Simulation summary

interface model of orthorhombic Hf₀.₅Zr₀.₅O₂(100) on a-SiO₂, Hf atom (bonded to 1 N at 2.00 Å and 5 O at 2.00 to 2.31 Å; bonded to the added N; 0.6 Å into the orthorhombic Hf0.5Zr0.5O2 from the interface) at an O vacancy with added N (charge -1; 0.8 Å into the orthorhombic Hf0.5Zr0.5O2 from the interface) in a stack by PBEsol ΔSCF on HSE06 geometries (remark: atoms' shifts narrowly missed their lab check; one small model of the interface; the alloy is an ordered stand-in; the frozen core made Hf's shifts 21% too large in test molecules) → Hf 4f BE shift with respect to the mean line of pristine o-Hf₀.₅Zr₀.₅O₂ -0.63 eV, initial-state effect on the Hf 4f core-level shift relative to the mean Hf 4f line of defect-free orthorhombic Hf₀.₅Zr₀.₅O₂ -0.64 eV, final-state contribution to the Hf 4f core-level shift relative to the average line inside defect-free orthorhombic Hf₀.₅Zr₀.₅O₂ 0.01 eV